{"formula": "CaMg5GaSn", "sg": "C2/c", "xc": "OFR2", "E_f [eV/atom]": -0.22}